Computed values

At the DD-PBE0 on HSE06 geometries level, Si on Zr's site next to a vacancy of O in monoclinic ZrO2 in P21/c (charge +1, spin 1/2, on the O site with 3 Zr at a mean 2.09 Å, about C1 symmetry, nucleus: O with 1 Si at 1.70 Å and 3 Zr at 2.22 to 2.64 Å, 3.85 Å from the atom with the most spin) (remark: this charge is never the stable one) shows a ¹⁷O A_iso of -10.3 MHz, a ¹⁷O anisotropic HFCC A_aniso (A∥ = A_iso + 2A_aniso) of -3.48 MHz, a ¹⁷O C_Q of -3.75 MHz and a net unpaired spin inside the atomic Voronoi polyhedron of 0.061 electrons. At the DD-PBE0 on HSE06 geometries level, gallium-site zinc next to gallium-site aluminum in monoclinic Ga2O3 (charge +1, spin 1, on the Ga site with 4 O at a mean 1.84 Å and the Ga site with 6 O at a mean 2.00 Å, about C1 symmetry, nucleus: O with 2 Ga at 1.91 to 2.02 Å and 1 Zn at 2.00 Å, 3.13 Å from the atom with the most spin) shows a ¹⁷O A_iso of -36.7 MHz, a ¹⁷O anisotropic HFCC A_aniso (A∥ = A_iso + 2A_aniso) of -55.4 MHz, a ¹⁷O C_Q of -9.55 MHz and a net unpaired spin inside the atomic Voronoi polyhedron of 0.707 electrons. At the HSE06 level, an oxygen vacancy next to hafnium-site titanium in hafnon (HfSiO4) (charge -1, spin 1/2, about Cs symmetry, nucleus: O with 1 Si at 1.68 Å and 2 Hf at 2.13 to 2.21 Å, 4.47 Å from the atom with the most spin) shows a ¹⁷O A_iso of 2.66 MHz, a ¹⁷O anisotropic HFCC A_aniso (A∥ = A_iso + 2A_aniso) of 0.36 MHz, a ¹⁷O C_Q of -2.58 MHz, an asymmetry of the EFG tensor of 0.89, a net unpaired spin inside the atomic Voronoi polyhedron of -0.003 electrons and a local p-channel spin population (PAW-sphere projection) of -0.002 electrons. At the HSE06 level, a copper interstitial next to aluminum-site gallium in alpha-Al2O3 (charge +3, spin 1, about C1 symmetry, nucleus: O with 1 Cu at 1.90 Å, 3 Al at 1.90 to 2.11 Å and 1 Ga at 2.20 Å, 1.9 Å from the atom with the most spin) shows a ¹⁷O A_iso of -18.4 MHz, a ¹⁷O anisotropic HFCC A_aniso (A∥ = A_iso + 2A_aniso) of -15.5 MHz, a ¹⁷O C_Q of -3.59 MHz, an asymmetry of the EFG tensor of 0.83, a net unpaired spin inside the atomic Voronoi polyhedron of 0.164 electrons and an atomic s spin population ρ_s (PAW sphere) of 0.006 electrons. At the r2SCAN on HSE06 geometries level, F on O's site next to Sc on Mg's site in MgO in Fm-3m (charge +1, spin 1/2, about C2v symmetry, nucleus: O with 5 Mg at 2.10 to 2.17 Å and 1 Sc at 2.12 Å, 2.12 Å from the atom with the most spin, mean of 2 alike) (remark: in a test radical the isotropic part was over 25% off the all-electron value) shows a ¹⁷O A_iso of 1.36 MHz and a ¹⁷O anisotropic HFCC A_aniso (A∥ = A_iso + 2A_aniso) of -0.41 MHz. According to r2SCAN on HSE06 geometries, Al on Hf's site next to W on Hf's site in monoclinic HfO2 in P21/c (charge -1, spin 1, about C1 symmetry, nucleus: O with 1 W at 2.14 Å and 3 Hf at 2.15 to 2.26 Å, 2.14 Å from the atom with the most spin) (remark: in a test radical the isotropic part was over 25% off the all-electron value) has a ¹⁷O A_iso of -3.13 MHz and a ¹⁷O anisotropic HFCC A_aniso (A∥ = A_iso + 2A_aniso) of 2.09 MHz. According to PBEsol on HSE06 geometries, phosphorus-site oxygen next to gallium-site cadmium in zinc-blende GaP (charge -1, spin 1/2, about C3v symmetry, nucleus: O with 3 Ga at 2.05 Å and 1 Cd at 2.43 Å, part of the defect, 2.05 Å from the atom with the most spin) (remark: this charge is never the stable one; probably depends on the cell's size) has a ¹⁷O A_iso of -349 MHz, a ¹⁷O anisotropic HFCC A_aniso (A∥ = A_iso + 2A_aniso) of -0.62 MHz, a ¹⁷O C_Q of 3.42 MHz and a net unpaired spin inside the atomic Voronoi polyhedron of 0.085 electrons. According to HSE06, Mg on Hf's site next to a vacancy of O in HfZrO4 in Pc (polar orthorhombic phase, Hf and Zr in alternate (001) planes, charge +1, spin 1/2, on the O site with 2 Hf and 1 Zr at a mean 2.11 Å, about C1 symmetry, nucleus: O with 2 Hf at 2.15 to 2.22 Å and 2 Zr at 2.20 to 2.22 Å, 2.73 Å from the atom with the most spin) (remark: this charge is never the stable one) has a ¹⁷O A_iso of -3.01 MHz, a ¹⁷O anisotropic HFCC A_aniso (A∥ = A_iso + 2A_aniso) of -3.85 MHz, a ¹⁷O C_Q of -1.62 MHz, an asymmetry of the EFG tensor of 0.38, a net unpaired spin inside the atomic Voronoi polyhedron of 0.019 electrons and an atomic s spin population ρ_s (PAW sphere) of 0.001 electrons.